Computed values

InAg3Ga4S8 (space group P4/m)
functional: DFT (r2SCAN)
hole mass (harmonic mean over directions): 0.873 m_e
median energy of the optical transitions: 4.990 eV

NbIrCo4 (space group F-43m), Ni incorporated on the Co sublattice (NiCo), 1 out of 16
functional: DFT (r2SCAN)
substitution energy: 0.08 eV

tungsten(IV) selenide (space group P-6m2), neutral W vacancy (VW) (site 2 of 3), 36 atoms per supercell
functional: DFT (r2SCAN)
remark: doubtful: the moment doesn't fit the electron count, so bands are partly filled on this k-mesh
net spin moment of the cell: 0.615 μB
largest spin moment on one atom: 0.085 μB

Ag2SnTe3 (space group Fdd2)
functional: DFT (PBEsol)
remark: without LO-TO splitting
highest zone-center phonon: 188 cm-1

KSnH (space group P21/m), (010) surface, 11.4 Å film
functional: sX-LDA
ionization potential: 3.18 eV

PuRu (space group Pm-3m), (110) slab, 9.4 Å slab
functional: mBEEF
remark: doubtful: it includes the strain energy of another functional's geometry
surface energy: 1.05 J/m2

LaAuZn2In (space group I-4m2), (100) slab, 4.4 Å slab
functional: hybrid DFT (HSE06)
remark: doubtful: it includes the strain energy of another functional's geometry
surface energy: 0.90 J/m2

LiBeAs (space group P63mc), (11-20) slab, 3.8 Å slab
functional: hybrid DFT (HSE06)
surface energy: 0.76 J/m2

WCr (space group Pm-3m), vanadium incorporated on the W sublattice, with 6.25% vanadium
functional: DFT (r2SCAN)
density of states within about 0.4 eV of the Fermi level: 0.487 states/eV per atom

KNCO (space group R3m), (11-20) slab, 12.5 Å slab
functional: DFT (PBEsol)
surface energy: 0.17 J/m2

Ti4Co3Pd (space group R-3m), (11-20) slab, 10.6 Å slab
functional: DFT (PBEsol)
mean distance to the nearest neighbour: 2.448 Å
distance between the film's outermost nuclei: 8.581 Å
shortest distance between two atoms: 2.299 Å

In6P4AsSb (space group C2), neutral P vacancy (VP) (site 2 of 4), supercell size: 36 atoms, reference: pure elements
functional: hybrid DFT (HSE06)
remark: doubtful: it includes the strain energy of another functional's geometry
formation energy: 2.78 eV

PbCd3Se4 (space group Pm)
functional: DFT (r2SCAN)
formation energy: -0.66 eV/atom

Mn2HfWO8 (space group Cmmm), (010) slab, 3.5 Å slab
functional: DFT (r2SCAN)
remark: not the ground state
magnetic moment: 0.67 μB/atom

Ti3Fe5RuSi2Ge (space group Cm)
functional: DFT (r2SCAN)
formation energy: -0.51 eV/atom

AgAlSiTe4 (space group I-4)
functional: hybrid DFT (HSE06)
formation energy: -0.33 eV/atom

CoPtNi6 (space group P-6m2), neutral Ni vacancy (VNi) (site 2 of 2), 24 atoms per supercell
functional: DFT-LDA
density of states within about 0.4 eV of the Fermi level: 1.525 states/eV per atom
spin polarisation near the Fermi level: -62.76 %
net spin moment of the cell: 17.21 μB
largest spin moment on one atom: 1.824 μB

Y3Sc7 (space group C2/m), (110) surface, 9.0 Å film
functional: PET-OMat-S (machine-learned potential)
surface energy: 1.01 J/m2

YTi2Ir2 (space group I4/mmm), (100) surface, 4.2 Å film
functional: SevenNet-l3i5 (machine-learned potential)
surface energy: 1.27 J/m2

ZrCuSi (space group Pnma), (001) slab, 10.8 Å slab
functional: r2SCAN+SOC
density of states within about 0.2 eV of the Fermi level: 0.605 states/eV per atom

delafossite CuInO2 (space group R-3m), Nb substituting for In, 1 in 7
functional: hybrid DFT (HSE06)
remark: doubtful: it includes the strain energy of another functional's geometry
substitution energy: -0.76 eV

MgHfNiZn (space group F-43m), (110) surface, 8.9 Å film
functional: DFT-LDA
work function: 4.23 eV

Cs2UI2Br4 (space group I4/mmm)
functional: DFT (PBEsol)
volume: 40.0 Å³/atom

scrutinyite (plumbic oxide), (010) slab, 5.9 Å slab
functional: hybrid DFT (HSE06)
computed smallest direct gap: 1.536 eV

TiVInC (space group P63mc), (11-20) slab, 7.6 Å slab
functional: DFT (PBEsol)
work function: 3.72 eV

ZnMoO4 (space group P2/c), (001) surface, 7.3 Å film
functional: hybrid DFT (HSE06)
mean distance to the nearest neighbour: 1.798 Å
distance between the film's outermost nuclei: 7.019 Å
shortest distance between two atoms: 1.706 Å

CaPt2O4 (space group P42/mmc), Cu incorporated on the Pt sublattice (CuPt), 1 out of 8
functional: DFT (PBEsol)
density of states within about 0.4 eV of the Fermi level: 0.605 states/eV per atom

AgFeZr2F11 (space group C2/m), Sc incorporated on the Zr sublattice (ScZr), 1 out of 4
functional: DFT (r2SCAN)
net spin moment of the cell: 9 μB
largest spin moment on one atom: 3.957 μB

Hf2ZrTi3Sn3 (space group Amm2)
functional: DFT (PBEsol)
computed band gap: 0.00 eV

Ti4CuPt3Al8 (space group I4/mmm)
functional: MACE-MPA-0 (machine-learned potential)
formation energy: -0.62 eV/atom

IrSiTe (space group P21/c), (010) surface, 9.4 Å film
functional: DFT (r2SCAN)
electron affinity: 4.87 eV

RuRhAl12 (space group Amm2), neutral Rh-on-Ru antisite, 56-atom cell
functional: DFT (r2SCAN)
mean outward shift of the defect site's first shell of neighbours: 0.011 Å
largest shift of a host atom: 0.043 Å